Calculated properties

Calculations on MgZrNi2 (P4/mmm) with DFT (LDA) yield a formation energy from the elements of -0.31 eV atom⁻¹. With r²SCAN+D3(BJ)-ATM, we obtain for LuInOSe2 (P4/nmm) a formation energy from the elements of -1.97 eV atom⁻¹. With MS-B86bl, we obtain for In3P2As (P-3m1) (remark: doubtful: it includes the strain energy of another functional's geometry) a formation energy from the elements of 0.03 eV atom⁻¹. Calculations on Nb6Mn4AgPd (I4/mmm) with BLYP (remark: doubtful: it includes the strain energy of another functional's geometry) yield a formation energy from the elements of -0.01 eV atom⁻¹. Calculations on WMoRhAl9 (P312) with DFT-HSE06 (remark: doubtful: it includes the strain energy of another functional's geometry) yield a formation energy from the elements of -0.30 eV atom⁻¹. Calculations on zirconium disulfide (Fd-3m) with PET-OMAD-S (machine-learned potential) yield a formation energy from the elements of -1.58 eV atom⁻¹. In the lab, ZrS2 (α, P-3m1) shows a formation enthalpy of -577.39 kJ/mol (298 K). With DFT (LDA), we obtain for PbGe2Si7 (R3m) (remark: doubtful: it includes the strain energy of another functional's geometry) a formation energy from the elements of 0.14 eV atom⁻¹. With TPSS, we obtain for ordered Na0.5Li0.5S (P-6m2) a formation energy from the elements of -0.83 eV atom⁻¹.